Calculated properties

formula; space group; system; theory; remark; ionization potential [eV]; experiment
cadmium oxide; -; slab model of the (001) surface, thickness ≈ 12 Å, Mg substituted for the outermost Cd; revPBE+D3(BJ); -; 4.9; -
zinc-blende Si0.5Sn0.5 (110); -; 8.6 Å thick hydrogen-passivated film; RPBE; -; 4.5; -
LuScAlN3; Imm2; (010) surface, 4.5 Å film; DFT (r2SCAN); -; 3.5; -
vacancy-ordered double perovskite cesium tin(IV) iodide (111); -; film thickness 20.9 Å; DFT (PBEsol); -; 5.7; Cs2SnI6 (Fm-3m): ionisation energy = 5.92 eV (approximate value, X-ray photoelectron spectroscopy)
SnSSe; P63mc; sheet, 2 layers; MS2; doubtful; 6.5; -
Hg2AsI (11-20); R3m, no. 160; film thickness 4.5 Å; PBE+D3; -; 5.5; -
α-quartz GeO2; P3121; (0001) surface, 5.8 Å film; PBE0@PBE; -; 10.0; -
zinc-blende tin carbide (110); -; 9.0 Å thick hydrogen-passivated film; DFT (r2SCAN); -; 4.6; -
HfTeS; -; two-dimensional (2D) nanosheet; HSEsol; -; 5.6; -
ordered Sr0.5Ca0.5F2 (101); P4/mmm, no. 123; film thickness 9.7 Å; DFT (PBEsol); -; 7.8; -
lanthanum yttrium oxide (11-20); P3m1, no. 156; film thickness 5.7 Å; HSE06@PBE; -; 5.0; -
ordered Ba0.5Sr0.5FI (010); P21/m, no. 11; film thickness 4.6 Å; DFT (PBE); -; 6.3; -
AsN; -; sheet; SCAN; -; 5.3; -
Ga3NAs2 (100); Imm2, no. 44; film thickness 3.7 Å; DFT (PBEsol); -; 5.5; -
Bi3SbTe6; Cm, no. 8; two-dimensional (2D) nanosheet, 1 layer thick; PBE+D3(BJ); -; 5.2; -
GaAl2As3 (gallium aluminum arsenide); P3m1, no. 156; (11-20)-oriented surface, film thickness 8.0 Å; DFT (PBEsol); -; 5.3; -
cubic potassium borohydride (110); F-43m, no. 216; film thickness 9.4 Å; hybrid DFT (HSE06); -; 7.4; -
SiHfO4 (100); P4/nbm, no. 125; film thickness 10.1 Å; DFT (r2SCAN); -; 7.9; -
InN; -; (11-20) film, about 7 Å thick, with Al for the outermost In; DFT (PBE); -; 5.6; -
3C-SiC; F-43m; (110) surface, 6.2 Å film, hydrogen-capped; AM05; -; 5.1; -
ordered Mg0.5Zn0.5O; -; slab model of the (010) surface, film thickness ca. 11 Å, Miller–Bravais indices {10-10} in the hexagonal parent, Sn substitution at the outermost Mg positions; MS2; -; 5.6; -
ordered W0.5Mo0.5O3; Pm, no. 6; two-dimensional (2D) nanosheet, 2-layer; DFT-LDA; doubtful; 7.7; -
ordered Ga0.5Al0.5As (11-20); P3m1, no. 156; film thickness 8.1 Å; DFT (PBEsol); -; 5.3; -
calcium oxide; -; slab model of the (001) surface, ≈14-Å-thick layer; RPBE; -; 3.9; -
zinc-blende indium phosphide (110); F-43m, no. 216; film thickness 4.2 Å; HSE06@PBE; -; 5.8; ionisation energy = 5.77 eV (single crystal, (110) face, 1x1 surface)
chalcopyrite lithium indium diselenide (110); -; film thickness 6.3 Å; HSE06@PBE; -; 6.4; -
ordered GeS0.2Te0.8 (010); Cm, no. 8; film thickness 4.1 Å; DFT (r2SCAN); -; 4.7; -
high-pressure rhombohedral KO3Cl (11-20); -; film thickness 17.1 Å; DFT-LDA; -; 6.5; -
ZrS2; -; neutral S-on-Zr antisite in a sheet, 36-atom cell; DFT-LDA; doubtful; 6.5; -
beta-zirconium nitride chloride; -; two-dimensional (2D) nanosheet, 2-layer; DFT-LDA; -; 6.8; -
rhombohedral antimony telluride; R-3m, no. 166; two-dimensional (2D) nanosheet, 1 layer thick; r2SCAN+D3(BJ); -; 5.1; -
GaAl5N6 (gallium aluminum nitride); -; slab model of the (10-10) surface, film thickness ca. 9 Å, Miller–Bravais indices {11-20} in the hexagonal parent, In substitution at the outermost Al positions; DFT (PBEsol); -; 5.2; -